Computed values

Q: What does r2SCAN give for InGa2 (Imma)?
A: The magnitude of the Ga quadrupole coupling constant is 18.5 MHz and the highest Ga NQR frequency is 10.1 MHz.

Q: What does r2SCAN give for Sr2Cu2Ag (Immm)?
A: The magnitude of the Cu quadrupole coupling constant is 27.7 MHz, the highest Cu NQR frequency is 14.3 MHz, the Vzz at the Ag nucleus is 8.53 ×10²¹ V/m² and the Ag-site field-gradient asymmetry parameter is 0.70.

Q: What does r2SCAN give for BaAg2BS4 (I-42m)?
A: The magnitude of the S quadrupole coupling constant is 19.8 MHz and the highest S NQR frequency is 9.91 MHz.

Q: What does r2SCAN+U give for CaV4O9 (P4/n)?
A: The magnitude of the V quadrupole coupling constant is 8.70 MHz and the highest V NQR frequency is 1.80 MHz.